Relaxed structures from a DFT study of a regular Si-O bond near the interface of HfO2 on Si(001)

They can include metastable forms and reference structures, such as a clean host or a free molecule. Learned potentials proposed many of the starting structures, and made any amorphous part.

A reaction's end (H6Hf39O91Si104), relaxed in r2SCAN:
240
Lattice="10.8885 0 0 0 10.8885 0 -0.3885 -0.5417 31.6355" pbc="T T T"
O 1.336 9.336 0.149
O 1.208 4.14 0.248
Si 7.637 8.362 0.364
Si 0.166 10.465 0.4
Si 5.357 10.694 0.426
Si 2.418 3.059 0.519
Si -0.005 5.174 0.644
Si 7.449 3.163 0.716
Si 5.828 4.957 0.717
Si 2.398 8.203 0.676
Si 1.249 1.298 1.663
Si 9.329 9.454 1.678
Si 6.547 1.317 1.827
Si 9.316 4.003 1.905
Si 3.982 4.082 1.918
Si 6.705 6.775 1.884
Si 3.935 9.477 1.873
Si 1.154 6.728 1.962
Si 8.023 -0.042 3.099
Si 10.739 2.583 3.131
Si 2.561 -0.003 3.165
Si 5.295 8.102 3.221
Si 10.637 8.131 3.189
Si 5.229 2.635 3.272
Si 2.599 5.42 3.265
Si 8.065 5.448 3.279
Si 9.37 1.28 4.528
Si 1.205 3.991 4.522
Si 1.168 9.501 4.509
Si 6.681 9.491 4.52
Si 3.89 1.29 4.618
Si 6.643 4.04 4.561
Si 3.928 6.78 4.616
Si 9.397 6.777 4.641
Si 5.306 -0.067 5.911
Si 10.714 -0.059 5.915
Si 2.541 2.67 5.945
Si 8.021 2.664 5.894
Si 5.287 5.391 5.944
Si 10.773 5.375 5.918
Si 2.533 8.146 5.91
Si 8.005 8.14 5.935
Si 1.182 1.304 7.284
Si 6.66 1.304 7.279
Si 3.921 4.027 7.305
Si 9.386 4.025 7.258
Si 1.219 6.748 7.295
Si 6.654 6.766 7.284
Si 3.927 9.475 7.267
Si 9.371 9.476 7.304
Si 2.571 -0.05 8.618
Si 10.729 2.676 8.639
Si 8.034 5.398 8.61
Si 5.275 8.109 8.634
Si 8.006 -0.058 8.663
Si 5.297 2.658 8.651
Si 2.575 5.394 8.674
Si 10.734 8.107 8.654
Si 3.912 1.293 10.007
Si 9.385 1.313 9.999
Si 1.2 4.019 10.026
Si 6.684 4.044 9.975
Si 3.957 6.747 10.024
Si 9.373 6.738 10.012
Si 1.242 9.467 9.991
Si 6.617 9.466 10.018
Si -0.111 -0.041 11.33
Si 8.038 2.693 11.339
Si 5.246 -0.064 11.391
Si 2.565 2.648 11.387
Si 5.324 5.368 11.363
Si 10.747 5.398 11.388
Si 2.608 8.124 11.37
Si 7.962 8.066 11.357
Si 9.365 9.479 12.586
Si 6.613 1.375 12.653
Si 3.962 4.002 12.717
Si 9.389 4.029 12.747
Si 1.279 6.747 12.718
Si 1.222 1.285 12.784
Si 6.623 6.71 12.792
Si 3.922 9.452 12.819
Si 7.988 -0.026 13.865
Si 10.715 8.125 13.93
Si -0.083 2.726 14.123
Si 5.285 2.659 14.135
Si 7.997 5.321 14.136
Si 2.683 5.386 14.092
Si 2.556 -0.071 14.21
Si 5.284 8.079 14.188
Si 9.269 1.362 15.245
Si 9.488 6.689 15.294
Si 6.843 9.436 15.286
Si 1.102 9.395 15.45
Si 1.372 4.035 15.503
Si 4.012 1.237 15.583
Si 6.606 4.013 15.589
Si 3.934 6.709 15.647
Si 10.346 -0.19 16.537
Si 5.639 -0.078 16.741
Si 0.327 5.779 16.665
Si 1.955 7.559 16.655
Si 8.371 8.181 16.691
Si 7.706 2.29 16.757
Si 2.967 2.917 16.894
Si 5.163 5.19 17.109
O 9.107 9.744 17.189
O 6.682 1.095 17.323
O 6.979 7.622 17.366
O 4.074 3.982 17.599
O 9.497 7.468 17.866
O 10.641 0.519 18.012
H 8.404 2.839 17.95
O 5.051 9.892 18.014
H 2.121 7.965 18.073
O 0.048 5.232 18.184
O 2.402 2.337 18.334
O 5.743 5.726 18.555
H 9.925 7.961 18.588
H 8.808 6.563 18.76
Hf 5.985 8.006 19.018
Hf 9.2 10.356 19.269
O 7.704 9.056 19.425
Hf 1.028 1.385 19.457
O 8.608 6.037 19.622
O 3.919 7.897 19.587
O 1.686 10.301 19.551
Hf 3.699 10.002 19.713
O 10.558 2.783 19.811
O 8.065 0.976 19.911
Hf 10.205 4.75 19.943
O 4.318 1.078 19.972
O 5.962 3.027 20.068
Hf 3.913 3.191 20.167
O 10.099 8.793 20.228
Hf 6.813 4.942 20.449
O 2.454 4.575 20.482
O 8.535 3.827 20.735
O 6.628 7.105 20.709
O 5.476 9.751 20.685
O 10.475 0.386 20.785
Hf 6.229 0.931 20.807
O 4.798 5.092 21.041
O 2.073 1.984 21.092
Hf 3.323 6.638 21.128
Hf 8.359 8.04 21.234
Hf 9.204 2.024 21.433
Hf 0.848 9.607 21.469
O 0.338 5.278 21.55
O 1.488 7.663 21.556
O 2.939 10.081 21.651
O 7.627 9.956 21.899
O 7.295 1.97 22.228
O 4.007 2.935 22.233
Hf 1.683 3.828 22.312
O 9.082 6.407 22.315
O 4.442 7.673 22.318
O 6.87 4.944 22.508
O -0.207 2.848 22.574
O 5.226 0.519 22.677
Hf 3.187 0.897 22.738
O 10.114 8.768 22.787
Hf 5.653 9.158 22.799
O 3.015 5.483 22.929
Hf 0.114 6.784 22.962
Hf 4.981 4.577 23.223
O 1.047 -0.235 23.272
O 7.392 8.025 23.254
O 9.236 0.807 23.406
O 2.05 2.277 23.713
Hf 8.607 9.821 23.763
Hf 7.818 6.051 23.994
Hf 0.216 1.508 24.107
Hf 6.736 1.533 24.131
O 0.841 5.079 24.053
O 1.592 7.777 24.314
O 5.885 3.271 24.437
O 6.676 10.395 24.439
O 3.294 -0.228 24.496
O 5.73 6.031 24.511
O 9.894 6.688 24.794
O 4.948 8.628 24.769
Hf 2.581 6.056 24.947
O 3.628 4.311 25.088
O 8.52 4.456 25.208
Hf 1.645 9.609 25.268
O 0.247 2.899 25.548
O 5.114 1.352 25.639
O 8.869 9.665 25.726
O 0.719 0.43 25.81
O 7.973 1.556 25.772
Hf 10.497 4.837 25.759
O 7.644 7.094 25.824
Hf 4.744 10.302 25.94
Hf 5.671 7.284 26.106
Hf 4.384 3.057 26.382
O 1.384 5.721 26.542
O 3.643 6.882 26.478
Hf 9.399 7.8 26.576
O 0.338 8.728 26.724
O 3.025 9.529 26.806
Hf 7.797 3.326 26.87
O 5.942 4.235 26.895
O 6.217 9.227 27.056
Hf 7.997 -0.101 27.337
O 2.509 2.732 27.337
Hf 0.48 1.86 27.373
O 9.774 3.42 27.359
O 9.872 6.022 27.498
O 9.809 0.535 27.875
O 4.485 0.333 27.974
O 7.091 1.731 28.036
Hf 2.341 6.714 28.124
O 6.116 6.761 28.108
O 8.889 8.925 28.215
O 1.425 0.255 28.56
O 3.679 5.318 28.663
Hf -0.077 9.751 28.691
O 4.736 2.979 28.753
O 7.822 4.354 28.751
Hf 5.854 4.92 28.89
Hf 3.11 9.964 28.853
Hf 10.102 4.663 29.023
O 1.623 8.495 29.006
O 0.535 3.011 29.094
O 6.925 -0.42 29.2
Hf 2.517 3.65 29.152
O 1.203 5.405 29.171
O 4.346 8.435 29.219
Hf 6.338 8.501 29.191
Hf 5.627 1.198 29.298
O 7.473 7.345 30.465
O 10.212 10.24 30.519
O 4.41 -0.048 30.646
O 2.793 2.428 30.716
O 5.341 4.864 30.798
H 7.256 2.285 30.866
O 9.784 5.128 30.916
H 2.658 6.989 31.149
O 6.079 9.002 31.55

A reaction's end (H6Hf39O91Si104), relaxed in r2SCAN:
240
Lattice="10.8885 0 0 0 10.8885 0 -0.3885 -0.5417 31.6355" pbc="T T T"
O 1.323 9.349 0.154
O 1.191 4.155 0.265
Si 7.638 8.383 0.376
Si 0.154 10.48 0.397
Si 5.361 10.715 0.421
Si 2.4 3.074 0.534
Si 10.864 5.192 0.643
Si 7.441 3.179 0.723
Si 5.823 4.973 0.717
Si 2.389 8.219 0.674
Si 1.231 1.315 1.666
Si 9.323 9.477 1.688
Si 6.536 1.337 1.835
Si 9.3 4.024 1.909
Si 3.97 4.104 1.918
Si 6.692 6.795 1.884
Si 3.927 9.501 1.863
Si 1.138 6.748 1.959
Si 8.011 -0.02 3.102
Si 10.723 2.604 3.129
Si 2.548 0.015 3.158
Si 5.279 8.125 3.214
Si 10.625 8.151 3.19
Si 5.215 2.657 3.271
Si 2.583 5.442 3.261
Si 8.048 5.468 3.277
Si 9.354 1.307 4.526
Si 1.187 4.013 4.516
Si 1.153 9.525 4.504
Si 6.663 9.512 4.516
Si 3.871 1.312 4.611
Si 6.625 4.064 4.557
Si 3.909 6.807 4.609
Si 9.379 6.799 4.637
Si 5.285 -0.045 5.903
Si 10.698 -0.031 5.906
Si 2.522 2.691 5.937
Si 8.001 2.69 5.888
Si 5.267 5.416 5.935
Si 10.753 5.397 5.912
Si 2.514 8.171 5.902
Si 7.984 8.159 5.93
Si 1.163 1.328 7.279
Si 6.636 1.33 7.265
Si 3.898 4.053 7.291
Si 9.363 4.051 7.251
Si 1.198 6.775 7.283
Si 6.627 6.79 7.28
Si 3.904 9.501 7.26
Si 9.35 9.505 7.286
Si 2.554 -0.023 8.615
Si 7.976 -0.04 8.641
Si 5.273 2.686 8.634
Si 10.703 2.699 8.628
Si 8.01 5.424 8.604
Si 5.242 8.132 8.629
Si 10.717 8.146 8.634
Si 2.551 5.419 8.657
Si 3.893 1.328 9.998
Si 9.356 1.322 9.971
Si 1.172 4.052 10.003
Si 6.655 4.066 9.963
Si 3.921 6.769 10.019
Si 9.345 6.792 9.981
Si 1.226 9.494 9.987
Si 6.578 9.498 10.003
Si -0.138 -0.016 11.312
Si 8.006 2.692 11.306
Si 10.723 5.459 11.338
Si 7.926 8.106 11.335
Si 5.219 -0.033 11.389
Si 2.539 2.686 11.364
Si 5.291 5.39 11.352
Si 2.576 8.142 11.379
Si 9.362 4.072 12.644
Si 9.336 9.503 12.57
Si 1.192 1.324 12.748
Si 6.592 1.393 12.662
Si 3.925 4.034 12.711
Si 1.23 6.773 12.729
Si 6.601 6.737 12.766
Si 3.888 9.487 12.819
Si 8.028 0.036 13.877
Si 10.63 8.131 13.941
Si -0.083 2.845 14.021
Si 5.238 2.677 14.123
Si 7.945 5.282 14.061
Si 2.659 5.429 14.099
Si 2.468 -0.061 14.191
Si 5.252 8.085 14.183
Si 9.261 1.581 15.179
Si 9.456 6.567 15.254
Si 6.809 9.493 15.264
Si 0.959 9.45 15.445
Si 3.942 1.236 15.532
Si 1.359 4.051 15.498
Si 6.537 4.071 15.558
Si 3.883 6.768 15.664
Si 10.349 0.092 16.503
Si 1.895 7.648 16.644
Si 8.168 7.933 16.553
Si 5.56 -0.026 16.744
Si 7.635 2.376 16.733
Si 0.337 5.81 16.651
H 8.116 10.14 16.678
Si 2.946 2.906 16.891
Si 5.118 5.235 17.11
O 8.816 -0.287 17.195
O 6.544 1.219 17.236
O 6.828 7.481 17.307
O 4.043 4.002 17.505
O 9.43 8.303 17.672
H 8.34 2.871 17.942
O -0.07 0.486 18.013
O 5.019 9.918 17.991
H 2.061 8.015 18.07
O -0.085 5.455 18.177
O 2.42 2.321 18.326
H 9.56 7.534 18.26
O 5.676 5.694 18.584
Hf 5.949 7.998 19.058
Hf 9.264 10.219 19.25
O 7.667 9.038 19.412
Hf 1.039 1.419 19.5
O 3.898 7.891 19.582
O 1.686 10.287 19.601
Hf 3.681 10.008 19.741
O 10.612 2.865 19.792
O 8.599 6.193 19.813
O 8.115 0.883 19.88
O 4.361 1.054 19.977
O 5.994 3.019 20.043
Hf 10.122 4.874 19.961
Hf 3.973 3.163 20.245
O 10.097 8.741 20.338
Hf 6.826 4.953 20.443
O 2.496 4.558 20.498
O 8.523 3.797 20.646
O 6.52 7.117 20.739
O 5.471 9.701 20.665
O 10.498 0.385 20.768
Hf 6.286 0.843 20.795
O 2.125 1.98 21.115
O 4.824 5.059 21.089
Hf 3.335 6.613 21.151
Hf 8.365 7.886 21.184
Hf 9.22 2.013 21.369
O 0.347 5.296 21.541
Hf 0.862 9.595 21.499
O 1.524 7.658 21.592
O 2.969 10.076 21.68
O 7.584 9.945 21.914
O 7.324 1.946 22.178
O 4.085 2.882 22.278
Hf 1.661 3.825 22.296
O 4.428 7.658 22.34
O 9.132 6.383 22.406
O 6.915 4.957 22.499
O -0.219 2.833 22.558
O 5.259 0.478 22.675
Hf 3.213 0.889 22.771
Hf 5.673 9.127 22.792
O 3.034 5.439 22.946
O 10.179 8.762 22.878
Hf 0.155 6.786 23.003
Hf 5.034 4.542 23.242
O 7.407 7.99 23.246
O 1.077 -0.226 23.277
O 9.23 0.782 23.398
O 2.043 2.282 23.703
Hf 8.614 9.78 23.733
Hf 7.838 6.033 24.018
Hf 0.212 1.496 24.098
Hf 6.784 1.508 24.09
O 0.857 5.059 24.061
O 6.046 3.282 24.417
O 1.638 7.746 24.354
O 3.302 -0.234 24.515
O 5.734 6.019 24.52
O 6.669 10.375 24.483
O 9.931 6.676 24.839
O 4.952 8.608 24.772
Hf 2.617 6.005 24.956
O 3.68 4.256 25.106
O 8.549 4.447 25.214
Hf 1.661 9.593 25.279
O 5.112 1.375 25.584
O 0.249 2.879 25.55
O 8.877 9.639 25.715
O 0.724 0.416 25.808
O 8.002 1.53 25.763
Hf 10.514 4.821 25.772
O 7.651 7.074 25.844
Hf 4.793 10.306 25.908
Hf 5.673 7.274 26.111
Hf 4.367 3.009 26.438
O 3.658 6.845 26.497
O 1.408 5.673 26.551
Hf 9.41 7.789 26.577
O 0.355 8.718 26.745
Hf 7.785 3.308 26.83
O 3.06 9.502 26.799
O 5.928 4.211 26.904
O 6.231 9.216 27.062
Hf 8.009 -0.114 27.31
Hf 0.47 1.843 27.371
O 2.495 2.716 27.359
O 9.761 3.395 27.358
O 9.889 6.008 27.511
O 4.494 0.351 27.94
O 9.816 0.512 27.876
O 7.085 1.72 28.007
Hf 2.326 6.686 28.124
O 6.117 6.752 28.12
O 8.895 8.913 28.221
O 1.432 0.238 28.56
O 7.822 4.342 28.741
O 3.666 5.307 28.689
Hf -0.069 9.736 28.695
O 4.728 2.971 28.773
Hf 3.125 9.949 28.813
Hf 5.856 4.909 28.884
Hf 10.071 4.64 29.02
O 1.645 8.482 29.012
O 0.515 2.995 29.101
O 6.94 -0.419 29.196
Hf 2.49 3.644 29.169
O 1.188 5.388 29.186
Hf 6.371 8.501 29.183
Hf 5.638 1.188 29.283
O 4.389 8.469 29.253
O 7.493 7.362 30.486
O 10.201 10.249 30.52
O 4.43 -0.015 30.649
O 2.773 2.432 30.737
O 5.354 4.875 30.8
H 7.257 2.299 30.877
O 9.761 5.131 30.916
H 2.65 6.997 31.154
O 6.092 9.026 31.574

A reaction's end (H6Hf39O91Si104), relaxed in r2SCAN:
240
Lattice="10.8885 0 0 0 10.8885 0 -0.3885 -0.5417 31.6355" pbc="T T T"
O 1.305 9.338 0.149
O 1.181 4.14 0.269
Si 7.622 8.363 0.379
Si 0.141 10.473 0.401
Si 5.337 10.689 0.417
Si 2.386 3.056 0.548
Si 7.429 3.165 0.724
Si 5.815 4.96 0.718
Si 10.854 5.177 0.651
Si 2.369 8.208 0.675
Si 1.215 1.301 1.678
Si 9.306 9.466 1.685
Si 6.515 1.322 1.824
Si 9.287 4.011 1.916
Si 3.958 4.096 1.92
Si 6.679 6.781 1.891
Si 3.905 9.487 1.868
Si 1.123 6.737 1.961
Si 7.993 -0.029 3.096
Si 10.707 2.592 3.138
Si 2.534 0.004 3.167
Si 5.263 8.114 3.215
Si 10.609 8.143 3.189
Si 5.202 2.646 3.268
Si 2.57 5.434 3.262
Si 8.036 5.459 3.285
Si 9.333 1.294 4.527
Si 1.172 4.008 4.517
Si 1.137 9.514 4.507
Si 6.645 9.508 4.511
Si 3.858 1.307 4.614
Si 6.61 4.052 4.559
Si 3.894 6.797 4.609
Si 9.365 6.796 4.642
Si 5.273 -0.05 5.904
Si 10.679 -0.044 5.907
Si 2.507 2.688 5.937
Si 7.987 2.68 5.891
Si 5.252 5.408 5.934
Si 10.741 5.393 5.914
Si 2.501 8.162 5.902
Si 7.967 8.163 5.927
Si 9.348 4.046 7.249
Si 1.142 1.325 7.27
Si 6.621 1.325 7.27
Si 3.882 4.05 7.294
Si 1.187 6.77 7.288
Si 6.614 6.79 7.27
Si 3.89 9.493 7.255
Si 9.328 9.502 7.296
Si 2.53 -0.03 8.597
Si 5.257 2.683 8.635
Si 10.692 2.698 8.627
Si 7.994 5.425 8.592
Si 5.236 8.13 8.623
Si 10.691 8.129 8.634
Si 7.97 -0.026 8.658
Si 2.54 5.417 8.666
Si 3.866 1.316 9.978
Si 9.34 1.356 9.998
Si 1.159 4.044 10.009
Si 6.636 4.081 9.953
Si 3.917 6.774 10.02
Si 9.338 6.758 9.992
Si 1.184 9.502 9.964
Si 6.579 9.489 9.997
Si 10.736 -0.002 11.319
Si 7.997 2.76 11.328
Si 2.531 8.148 11.334
Si 7.933 8.091 11.328
Si 5.204 -0.036 11.353
Si 2.522 2.671 11.359
Si 5.287 5.392 11.36
Si 10.701 5.415 11.374
Si 6.563 1.428 12.598
Si 9.332 9.498 12.565
Si 3.914 4.014 12.696
Si 1.221 6.763 12.701
Si 3.839 9.492 12.747
Si 1.17 1.34 12.769
Si 9.344 4.083 12.773
Si 6.622 6.729 12.769
Si 7.969 0.055 13.788
Si 10.675 8.151 13.928
Si 5.252 2.686 14.11
Si -0.147 2.755 14.142
Si 2.62 5.386 14.064
Si 5.19 8.08 14.058
Si 2.506 -0.024 14.164
Si 7.992 5.396 14.203
Si 6.61 9.602 15.079
Si 9.219 1.361 15.268
Si 9.464 6.809 15.419
Si 1.074 9.442 15.402
Si 3.936 1.295 15.541
Si 1.284 4.093 15.53
Si 3.939 6.701 15.544
Si 6.582 4.019 15.576
Si 8.05 8.4 16.367
Si 10.26 -0.249 16.534
Si 2.043 7.636 16.547
Si 5.524 -0.026 16.729
Si 0.363 5.915 16.715
Si 7.652 2.288 16.767
Si 2.899 2.949 16.878
Si 5.128 5.194 17.055
O 8.959 9.67 17.097
O 6.599 1.108 17.296
O 6.949 7.667 17.277
O 4.01 4.022 17.529
H 2.439 8.034 17.913
O 10.595 0.404 18.012
H 8.345 2.826 17.965
O 5.002 9.873 17.955
O 2.372 2.292 18.284
O 0.019 5.597 18.279
O 0.012 8.583 18.318
O 5.724 5.746 18.483
H -0.051 7.711 18.736
H 0.822 9.021 18.691
Hf 5.955 7.965 18.985
Hf 9.296 10.083 19.307
Hf 1.002 1.361 19.444
O 7.747 8.886 19.408
O 1.667 10.196 19.526
O 3.894 7.865 19.579
O 10.609 2.826 19.738
Hf 3.694 9.974 19.722
O 8.129 0.781 19.869
O 4.348 1.027 19.93
O 8.582 6.11 19.894
O 5.978 2.976 20.015
Hf 10.133 4.834 19.968
Hf 3.939 3.132 20.217
Hf 6.821 4.903 20.417
O 2.471 4.533 20.49
O 8.519 3.726 20.619
O 10.001 8.746 20.649
O 5.506 9.685 20.615
O 6.445 7.052 20.683
O 10.542 0.351 20.777
Hf 6.279 0.832 20.755
O 4.812 5.016 21.045
O 2.1 1.944 21.058
Hf 3.356 6.605 21.155
Hf 8.252 7.789 21.216
Hf 9.222 1.962 21.341
O 0.319 5.279 21.556
O 1.528 7.646 21.6
Hf 0.864 9.592 21.595
O 2.965 10.073 21.644
O 7.573 9.886 21.948
O 7.339 1.896 22.149
O 4.061 2.858 22.248
Hf 1.654 3.811 22.281
O 4.43 7.662 22.339
O -0.23 2.804 22.534
O 6.925 4.968 22.464
O 9.156 6.418 22.48
O 5.253 0.461 22.642
Hf 3.197 0.88 22.764
Hf 5.667 9.142 22.808
O 3.05 5.411 22.944
Hf 0.182 6.78 23.047
Hf 5.045 4.509 23.218
O 10.351 8.81 23.155
O 1.151 -0.155 23.262
O 7.381 7.947 23.261
O 9.231 0.742 23.414
O 2.04 2.294 23.688
Hf 8.633 9.735 23.754
Hf 7.842 5.988 24.044
Hf 0.208 1.505 24.101
Hf 6.808 1.474 24.073
O 0.872 5.04 24.072
O 6.093 3.256 24.341
O 1.709 7.705 24.379
O 3.318 -0.256 24.505
O 5.732 5.978 24.52
O 6.643 10.351 24.486
O 4.951 8.579 24.779
O 9.954 6.638 24.884
Hf 2.646 5.953 24.971
O 3.707 4.2 25.108
O 8.561 4.409 25.226
Hf 1.655 9.564 25.28
O 5.123 1.37 25.577
O 0.266 2.865 25.561
O 8.824 9.603 25.743
O 0.715 0.396 25.797
O 8 1.497 25.77
Hf 10.528 4.804 25.797
O 7.654 7.032 25.853
Hf 4.799 10.289 25.901
Hf 5.674 7.248 26.109
Hf 4.353 2.963 26.472
O 3.677 6.803 26.515
O 1.429 5.64 26.57
Hf 9.41 7.763 26.594
O 0.342 8.711 26.733
Hf 7.793 3.266 26.839
O 3.052 9.481 26.788
O 5.933 4.155 26.904
O 6.218 9.181 27.073
Hf 8.005 -0.151 27.334
Hf 0.467 1.813 27.378
O 2.487 2.681 27.38
O 9.768 3.368 27.367
O 9.898 5.984 27.534
O 4.492 0.33 27.933
O 9.814 0.485 27.881
O 7.088 1.683 28.026
Hf 2.348 6.656 28.143
O 6.12 6.713 28.121
O 8.903 8.886 28.242
O 1.431 0.212 28.559
O 7.827 4.307 28.748
O 3.673 5.264 28.699
Hf -0.074 9.712 28.711
O 4.728 2.935 28.79
Hf 3.117 9.922 28.804
Hf 5.861 4.87 28.886
Hf 10.072 4.611 29.035
O 1.633 8.457 29.006
O 0.51 2.963 29.114
O 6.924 -0.462 29.209
Hf 2.481 3.614 29.19
O 1.196 5.359 29.202
O 4.353 8.41 29.235
Hf 6.34 8.461 29.189
Hf 5.635 1.152 29.292
O 7.476 7.338 30.49
O 10.192 10.254 30.525
O 4.405 -0.061 30.633
O 2.766 2.403 30.754
O 5.361 4.861 30.801
H 7.249 2.291 30.876
O 9.752 5.116 30.924
H 2.635 6.988 31.156
O 6.062 8.993 31.572

A reaction's end (H6Hf39O91Si104), relaxed in r2SCAN:
240
Lattice="10.8885 0 0 0 10.8885 0 -0.3885 -0.5417 31.6355" pbc="T T T"
O 1.311 9.302 0.15
O 1.2 4.116 0.249
Si 7.621 8.339 0.358
Si 0.153 10.442 0.404
Si 5.341 10.674 0.424
Si 2.413 3.037 0.515
Si 7.437 3.138 0.716
Si 5.818 4.933 0.719
Si 10.878 5.151 0.653
Si 2.381 8.177 0.674
Si 1.244 1.272 1.661
Si 9.315 9.426 1.675
Si 6.536 1.29 1.825
Si 9.307 3.973 1.903
Si 3.973 4.053 1.919
Si 6.697 6.75 1.882
Si 3.921 9.45 1.868
Si 1.147 6.7 1.969
Si 10.729 2.551 3.128
Si 8.009 10.814 3.097
Si 2.55 -0.033 3.164
Si 5.28 8.072 3.214
Si 10.622 8.101 3.189
Si 5.218 2.603 3.271
Si 2.589 5.387 3.268
Si 8.055 5.418 3.275
Si 9.361 1.244 4.523
Si 1.193 3.956 4.521
Si 1.158 9.469 4.505
Si 6.664 9.457 4.516
Si 3.879 1.257 4.618
Si 6.635 4.006 4.554
Si 3.92 6.747 4.612
Si 9.385 6.744 4.642
Si 10.703 -0.096 5.912
Si 2.529 2.633 5.944
Si 8.011 2.628 5.887
Si 10.76 5.336 5.917
Si 5.278 5.353 5.936
Si 2.522 8.109 5.904
Si 7.984 8.102 5.932
Si 5.293 10.785 5.91
Si 1.17 1.265 7.284
Si 6.652 1.267 7.271
Si 3.912 3.991 7.298
Si 9.376 3.98 7.256
Si 1.209 6.71 7.289
Si 6.64 6.72 7.285
Si 3.915 9.433 7.264
Si 9.353 9.438 7.294
Si 2.555 -0.097 8.614
Si 5.287 2.62 8.64
Si 10.718 2.632 8.645
Si 8.024 5.348 8.609
Si 5.257 8.061 8.634
Si 10.71 8.06 8.639
Si 8.001 -0.09 8.658
Si 2.564 5.353 8.666
Si 3.906 1.248 9.987
Si 9.369 1.278 10.014
Si 1.19 3.984 10.021
Si 6.675 3.994 9.972
Si 3.928 6.706 10.03
Si 9.372 6.679 10.008
Si 1.202 9.427 9.974
Si 6.622 9.414 9.992
Si -0.13 -0.089 11.342
Si 5.245 -0.126 11.346
Si 5.323 5.332 11.347
Si 7.962 8.009 11.336
Si 2.558 2.602 11.364
Si 8.037 2.669 11.359
Si 10.73 5.336 11.403
Si 2.537 8.072 11.356
Si 6.623 1.285 12.617
Si 9.371 9.388 12.601
Si 3.962 3.951 12.682
Si 3.871 9.415 12.739
Si 1.211 1.256 12.772
Si 9.352 4.034 12.802
Si 1.241 6.688 12.755
Si 6.627 6.676 12.777
Si 8.005 -0.103 13.856
Si 10.696 8.082 14.03
Si 5.294 2.58 14.061
Si -0.11 2.675 14.117
Si 2.699 5.33 14.079
Si 5.198 8.025 14.098
Si 2.575 -0.098 14.154
Si 7.957 5.397 14.276
Si 6.664 9.481 15.216
Si 9.311 1.234 15.258
Si 1.213 9.355 15.446
Si 4.004 1.223 15.53
Si 6.633 3.871 15.503
Si 1.4 3.954 15.484
Si 9.643 6.538 15.473
Si 4.029 6.579 15.627
Si 7.13 7.373 16.075
Si 10.492 -0.241 16.57
Si 2.123 7.533 16.641
Si 7.75 2.213 16.716
Si 0.551 5.73 16.715
O 8.73 7.274 16.721
Si 5.58 -0.035 16.756
Si 2.965 2.85 16.877
H 9.138 8.635 17.043
Si 5.257 4.979 17.056
O 6.703 1.056 17.325
O 9.411 9.584 17.312
O 6.211 7.616 17.402
O 4.071 3.885 17.61
H 8.429 2.815 17.895
O 10.641 0.591 18.01
H 2.29 7.971 18.046
O 4.947 10.05 18.064
O 0.116 5.377 18.246
O 2.385 2.28 18.312
O 6.038 5.262 18.459
H 8.723 6.648 18.684
Hf 5.904 8.271 19.183
Hf 9.247 10.364 19.293
O 7.741 9.069 19.357
Hf 0.988 1.452 19.479
O 8.738 6.296 19.591
O 1.62 10.338 19.576
O 3.868 7.995 19.656
Hf 3.607 10.11 19.746
O 10.57 2.896 19.811
O 8.073 0.998 19.922
Hf 10.233 4.869 19.976
O 4.272 1.132 20.051
O 5.941 3.005 20.158
Hf 3.89 3.23 20.162
O 10.094 8.857 20.308
Hf 6.773 4.963 20.371
O 2.434 4.609 20.483
O 8.533 3.934 20.66
O 6.618 7.109 20.654
O 5.464 9.824 20.683
O 10.467 0.468 20.813
Hf 6.234 1.004 20.823
O 4.781 5.134 20.987
O 2.052 2.031 21.106
Hf 3.304 6.684 21.161
Hf 8.381 8.027 21.213
Hf 9.198 2.108 21.408
Hf 0.82 9.647 21.514
O 0.367 5.326 21.59
O 1.486 7.715 21.592
O 2.916 10.134 21.683
O 7.625 9.949 21.89
O 7.323 2.029 22.239
O 3.96 3.006 22.247
Hf 1.695 3.858 22.338
O 9.097 6.416 22.294
O 4.47 7.707 22.318
O 6.857 4.982 22.5
O -0.224 2.894 22.586
O 5.238 0.583 22.691
Hf 3.197 0.955 22.751
O 10.121 8.781 22.836
Hf 5.67 9.196 22.819
O 3.024 5.529 22.942
Hf 0.126 6.818 23
Hf 4.993 4.61 23.219
O 7.39 8.028 23.244
O 1.019 -0.211 23.31
O 9.215 0.833 23.419
O 2.032 2.299 23.729
Hf 8.607 9.84 23.76
Hf 7.808 6.062 23.986
Hf 0.19 1.539 24.118
Hf 6.76 1.561 24.141
O 0.854 5.104 24.08
O 1.599 7.802 24.338
O 5.874 3.286 24.422
O 6.678 10.418 24.43
O 3.293 -0.185 24.501
O 5.725 6.051 24.524
O 9.889 6.702 24.801
O 4.95 8.659 24.771
Hf 2.59 6.077 24.974
O 3.626 4.331 25.102
O 8.518 4.474 25.221
Hf 1.634 9.644 25.276
O 0.236 2.926 25.559
O 5.139 1.374 25.663
O 8.853 9.687 25.73
O 0.711 0.466 25.822
O 7.979 1.578 25.792
Hf 10.496 4.865 25.776
O 7.643 7.115 25.82
Hf 4.735 10.329 25.949
Hf 5.675 7.313 26.112
Hf 4.386 3.075 26.393
O 3.652 6.911 26.496
O 1.389 5.751 26.566
Hf 9.391 7.826 26.581
O 0.324 8.765 26.723
O 3.015 9.561 26.809
Hf 7.803 3.345 26.892
O 5.948 4.247 26.902
O 6.208 9.247 27.062
O 2.509 2.75 27.344
Hf 7.995 -0.084 27.351
Hf 0.477 1.885 27.384
O 9.78 3.449 27.377
O 9.871 6.051 27.51
O 9.804 0.558 27.889
O 4.481 0.348 27.986
O 7.092 1.745 28.057
Hf 2.362 6.74 28.149
O 6.118 6.775 28.107
O 8.883 8.947 28.22
O 1.421 0.275 28.571
O 3.689 5.329 28.671
Hf -0.082 9.771 28.695
O 4.737 2.991 28.753
O 7.823 4.371 28.764
Hf 5.858 4.934 28.899
Hf 3.101 9.985 28.863
Hf 10.117 4.69 29.036
O 1.613 8.518 29.011
O 0.542 3.035 29.105
O 6.913 -0.413 29.211
Hf 2.523 3.663 29.161
O 1.214 5.427 29.191
O 4.317 8.423 29.199
Hf 6.315 8.51 29.198
Hf 5.626 1.211 29.311
O 7.451 7.33 30.454
O 10.204 10.238 30.527
O 4.395 -0.064 30.644
O 2.794 2.419 30.712
O 5.331 4.85 30.802
H 7.242 2.264 30.864
O 9.781 5.127 30.931
H 2.64 6.966 31.144
O 6.06 8.98 31.541
